Calculated properties

quartz (SiO2) in P3221, trigonal, V_{O}-Hf_{Si} pair, charge +2, atom: O with 1 Si at 1.61 Å and 1 Hf at 1.94 Å, 1.9 Å from the defect | r2SCAN ΔSCF (remark: such values missed their lab check) | final-state (screening) part of the O 1s shift (relative to the perfect crystal): -0.64 eV
hydroxylated wurtzite ZnO(0001), with 5.6 bridging OH per nm², O atom (in C9H21O3Ti; bonded to C and Ti, and to Zn of the surface) of the adsorbed product of the step O-H* + Ti(OiPr)4 → O-Ti(OiPr)3* + iPrOH, coverage 0.92 per nm² | r2SCAN ΔSCF on r2SCAN+rVV10 geometries (remark: its lab check passed, but had no case like this; the slab has an unscreened polarization field; the product may have lower forms) | final-state (screening) part of the O 1s shift (relative to the substrate's own line): 0.74 eV